[PBEsol on r²SCAN+rVV10 geometries] complex of one Hf-site Al dopant and one O vacancy at the (011)-oriented head-to-tail 90° domain wall of polar orthorhombic HfO₂ (Pca21), a twin that exchanges b and c, by the operation (a,c,b), charge +1, defect at (0.5, 0, 0.5) and (0.25, -0.25, 0.75) of the non-polar parent's cell, 3-fold O site, one defect per 74 Å² of wall (remark: not checked against measurements; the periodic cell distorts the wall's potential step; the wall slides freely from some places; uncorrected for its images' field, which can attract the wall): defect–domain-wall binding energy (positive = attractive) = 0.436 eV
[r²SCAN on r²SCAN+rVV10 geometries] vacancy of oxygen at the 180-degree domain wall on (100) in polar orthorhombic (Pca21) HfO₂, wall without tetragonal-mode reversal or polar-layer shift, one q = +1 defect per 51 Å² of wall, located at (0.25, 0.75, 0.25) in the non-polar parent cell, 3-fold O site (remark: not checked against measurements; the wall slides freely from some places; the fixed cell favours places midway through a step; uncorrected for its images' field, which can attract the wall): defect–domain-wall binding energy (positive = attractive) = 0.211 eV
[r²SCAN+rVV10] 180° domain wall on (010) in ferroelectric orthorhombic Pca2_1 HfO₂ with La substituted for Hf at the wall, with the tetragonal pattern reversed and the polar layers in register, which is locally Pbca, at +1% biaxial strain across the polar axis, charge -1, defect at (0, 0, 0) of the non-polar parent's cell, one defect per 53 Å² of wall (remark: not checked against measurements; uncorrected for its images' field, which can attract the wall): defect–domain-wall binding energy (positive = attractive) = 0.090 eV, energy difference between the two domains (absolute value) = 0.000 eV
[LDA on r²SCAN+rVV10 geometries] Sr in place of Pb at the 180° domain wall on (110) in tetragonal PbTiO3, with a and b clamped to SrTiO3, charge 0, defect at (0, 0, 0) of the non-polar parent's cell, one defect per 91 Å² of wall (remark: not checked against measurements): defect–domain-wall binding energy (positive = attractive) = 0.083 eV, energy difference between the two domains (absolute value) = 0.001 eV